crystal; space group; theory; result; experiment
Y3GaO6; Cmc2_1; r2SCAN meta-GGA; "ρ_calc 5.42 g/cm3; formation energy ΔEcp relative to the most competing phases 1 meV/atom; E_coh 6.67 eV atom⁻¹"; -
ThCr2B6; Immm; r2SCAN meta-GGA; "ρ_calc 7.84 g/cm3; formation energy ΔEcp relative to the most competing phases -4 meV/atom; E_coh 6.12 eV atom⁻¹; DOS at EF 0.29 per eV per atom"; -
InCrTeO6; P-31c; r2SCAN meta-GGA; "ρ_calc 6.30 g/cm3; formation energy ΔEcp relative to the most competing phases 13 meV/atom; E_coh 4.52 eV atom⁻¹"; -
BiPtTe; P213; r2SCAN meta-GGA; "ρ_calc 11.62 g/cm3; formation energy ΔEcp relative to the most competing phases -7 meV/atom; E_coh 3.78 eV atom⁻¹; DOS at EF 0.47 per eV per atom"; BiPtTe (maslovite, Pa-3): density 11.81 g/cm³
Ti3B4; Immm; r2SCAN meta-GGA; "ρ_calc 4.58 g/cm3; formation energy ΔEcp relative to the most competing phases -3 meV/atom; E_coh 6.54 eV atom⁻¹; DOS at EF 0.30 per eV per atom"; density 4.56 g/cm³ (orthorhombic, theoretical (X-ray) density)
β-silver orthovanadate; -; r2SCAN+rVV10; "ρ_calc 6.11 g/cm3; formation energy ΔEcp relative to the most competing phases 46 meV/atom; E_coh 4.46 eV atom⁻¹"; -
CaMg2As2; P-3m1; r2SCAN meta-GGA; "ρ_calc 3.40 g/cm3; formation energy ΔEcp relative to the most competing phases -107 meV/atom; E_coh 3.39 eV atom⁻¹"; density 3.4 g/cm³ (Al2CaSi2 type, X-ray density)
Sc3Pt2In3; Cmcm; r2SCAN meta-GGA; "ρ_calc 8.64 g/cm3; formation energy ΔEcp relative to the most competing phases 158 meV/atom; E_coh 4.63 eV atom⁻¹; DOS at EF 0.54 per eV per atom"; -
Mg2HgTe3; Imm2; r2SCAN+rVV10; "ρ_calc 5.17 g/cm3; formation energy ΔEcp relative to the most competing phases 12 meV/atom; E_coh 2.71 eV atom⁻¹"; -
CdZn4Se4S; Imm2; r2SCAN+rVV10; "ρ_calc 5.24 g/cm3; formation energy ΔEcp relative to the most competing phases 13 meV/atom; E_coh 3.02 eV atom⁻¹"; -
Nd2GeO5; P2_1/c; r2SCAN meta-GGA; "ρ_calc 6.31 g/cm3; formation energy ΔEcp relative to the most competing phases -16 meV/atom"; Nd2GeO5 (phase not stated): density 6.55 g/cm³
Zr6Co23; Fm-3m; r2SCAN meta-GGA; "ρ_calc 8.35 g/cm3; formation energy ΔEcp relative to the most competing phases -40 meV/atom; E_coh 5.12 eV atom⁻¹; DOS at EF 0.68 per eV per atom"; -
inverse perovskite La3SnN; -; r2SCAN+rVV10; "ρ_calc 6.92 g/cm3; formation energy ΔEcp relative to the most competing phases -45 meV/atom; E_coh 5.38 eV atom⁻¹; DOS at EF 0.62 per eV per atom"; -
Mg2VWO6; P1; r2SCAN+U+rVV10; "ρ_calc 6.04 g/cm3; formation energy ΔEcp relative to the most competing phases 59 meV/atom"; -
MnPdO4; I4_1md; r2SCAN meta-GGA; "ρ_calc 6.32 g/cm3; formation energy ΔEcp relative to the most competing phases 29 meV/atom; E_coh 4.31 eV atom⁻¹"; -
ZnSiAsP; Cc; r2SCAN meta-GGA; "ρ_calc 4.12 g/cm3; formation energy ΔEcp relative to the most competing phases 4 meV/atom"; -
KGaH4; Pnma; r2SCAN meta-GGA; "ρ_calc 2.11 g/cm3; formation energy ΔEcp relative to the most competing phases -51 meV/atom; E_coh 2.43 eV atom⁻¹"; -
Li6Sr5; Cmmm; r2SCAN meta-GGA; "ρ_calc 1.88 g/cm3; formation energy ΔEcp relative to the most competing phases 34 meV/atom; E_coh 1.65 eV atom⁻¹; DOS at EF 0.74 per eV per atom"; -
AgPt2Se3; P-3m1; r2SCAN+rVV10; "ρ_calc 10.00 g/cm3; formation energy ΔEcp relative to the most competing phases -13 meV/atom; E_coh 4.28 eV atom⁻¹"; -
In2Ge3Bi2; Pnnm; r2SCAN+rVV10; "ρ_calc 7.62 g/cm3; formation energy ΔEcp relative to the most competing phases 241 meV/atom; E_coh 3.01 eV atom⁻¹; DOS at EF 0.43 per eV per atom"; -
TlBa2FeO5; C2/c; r2SCAN+U; "ρ_calc 6.75 g/cm3; formation energy ΔEcp relative to the most competing phases -7 meV/atom"; -
Heusler Ni2HfAl; -; r2SCAN meta-GGA; "ρ_calc 9.77 g/cm3; formation energy ΔEcp relative to the most competing phases 17 meV/atom; E_coh 5.47 eV atom⁻¹; DOS at EF 0.67 per eV per atom"; -
Sc4C3; I-43d; r2SCAN meta-GGA; "ρ_calc 3.84 g/cm3; formation energy ΔEcp relative to the most competing phases -46 meV/atom; E_coh 6.21 eV atom⁻¹"; -
Heusler Co2MnGa; -; r2SCAN meta-GGA; "ρ_calc 8.81 g/cm3; formation energy ΔEcp relative to the most competing phases -1 meV/atom; E_coh 4.09 eV atom⁻¹; DOS at EF 0.59 per eV per atom"; -